Computed values

Calculations on SnCo$_{2}$Si [Imm2, no. 44] with DFT-LDA yield an average DOS within approximately ±0.4 eV of the Fermi level of 0.666 states/eV per atom.